Simulation summary

[GFN1-xTB (tight binding)] orthorhombic MoNbReS8W (Pmm2, orthorhombic) (remark: doubtful: it relaxed to a cell whose proportions differ from the given one's by over 8%): density of states within about 0.4 eV of the Fermi level = 0.508 states/eV per atom, highest zone-centre vibration of the computed cell = 399.0 cm⁻¹, energy of mixing from W2MoReS8 and Nb2MoReS8 in the Pmm2 structure = -5.191 meV/atom
[WC+SOC] platinum (Pt), (001) face, 9.9 Å film: theoretical band gap = 0.00 eV; vs expt.: bulk Pt (Fm-3m): band gap = 0 eV (a metal, no gap)
[PBEsol+D3] monoclinic AlAs3Ga2In3P3 (Cm, monoclinic), (010) face, 6.1 Å film: electron affinity = 4.78 eV
[DFT (PBE)] trigonal Cd2MgSeTe2 (P3m1, trigonal), (11-20) face, 4.5 Å film: electron affinity = 3.53 eV